Calculated properties

Mg7Au2In (I4/mmm), neutral Mg-on-Au antisite, 50-atom cell, from the pure elements by DFT-PBEsol -> E_form 2.36 eV
CoSc₃Zn₂ (P4/mmm, #123), neutral antisite scandium on the cobalt sublattice (Sc_Co), 24-atom cell, from the pure elements by SevenNet-l3i5 (machine-learned potential) -> E_form 2.07 eV
Ba₆Bi₃O₂ (I4/mmm, #139), neutral interstitial oxygen (Oᵢ), 33-atom cell, from the pure elements by MACE-MPA-0 (machine-learned potential) -> E_form -2.36 eV
In2GaAl5N8 (Cm), neutral Ga interstitial, 32-atom cell, from the pure elements by r2SCAN+D3(BJ) (remark: doubtful: it includes the strain energy of another functional's geometry) -> E_form 7.63 eV
BaSbAsO6 (P312), neutral H interstitial, 27-atom cell, from the pure elements by DFT-r2SCAN -> E_form 1.09 eV
Ta2CS2, neutral S vacancy in a sheet, 35-atom cell, from the pure elements by r2SCAN+SOC -> E_form 2.30 eV
Co₄NiSi₉W (R3m, #160), neutral vacant cobalt site (Va_Co) (site 1 of 4), 45-atom cell, from the pure elements by optB88-vdW (remark: doubtful: it includes the strain energy of another functional's geometry) -> E_form 2.13 eV
Hf2Ti2SSe7 (P3m1), neutral S-on-Se antisite (site 5 of 7), 36-atom cell, from the pure elements by BEEF-vdW -> E_form -0.51 eV
SnGe6Si (Amm2), neutral Si-on-Ge antisite (site 2 of 4), 32-atom cell, from the pure elements by DFT-r2SCAN -> E_form 0.06 eV
ordered Ta₀.₁₂₅Nb₀.₈₇₅As₀.₁₂₅P₀.₈₇₅ (P2, #3), neutral antisite tantalum on the niobium sublattice (Ta_Nb) (site 1 of 5), 32-atom cell, from the pure elements by r2SCAN+SOC (remark: doubtful: it includes the strain energy of another functional's geometry) -> E_form 0.17 eV
Ga3Al3PAs5 (Pm), neutral Ga vacancy (next to 3 As and 1 P), 24-atom cell, from the pure elements by PBEsol+D3 (remark: doubtful: it includes the strain energy of another functional's geometry) -> E_form 3.68 eV
C₄N₄TaZr₇ (Pm, #6), neutral oxygen at an interstitial site (Oᵢ), 32-atom cell, from the pure elements by DFT-PBEsol -> E_form -0.18 eV
S₄SeTeZn₆ (Cm, #8), neutral vacant zinc site (Va_Zn) (site 5 of 6), 36-atom cell, from the pure elements by r2SCAN+SOC (remark: doubtful: it includes the strain energy of another functional's geometry) -> E_form 3.62 eV
Ba₄NZn₄ (I4/mmm, #139), neutral vacant nitrogen site (Va_N), 36-atom cell, from the pure elements by OFR2 (remark: doubtful: it includes the strain energy of another functional's geometry) -> E_form 1.39 eV
SrNbO3 (R-3c), neutral Nb vacancy, 40-atom cell, from the pure elements by optB88-vdW (remark: doubtful: it includes the strain energy of another functional's geometry) -> E_form 2.10 eV
B₂Co₉Ge₄ (I4̄2m, #121), neutral vacant boron site (Va_B), 30-atom cell, from the pure elements by r2SCAN+rVV10 (remark: doubtful: it includes the strain energy of another functional's geometry) -> E_form 2.07 eV